Simulation summary

PET-OMat-S (machine-learned potential) gives trigonal magnesium zinc oxide MgZnO2 (space group P3m1) (uniaxially strained by -1.5% along [0001]) a ΔE vs. the undeformed cell of 0.963 meV per atom and a uniaxial stress σ (positive in tension) of -1.604 GPa. PBEsol predicts that hexagonal intermetallic AgAl (space group P-6m2) (biaxially strained by +0.8% in the (0001) plane) has a strain perpendicular to the (0001) plane of -0.536 %.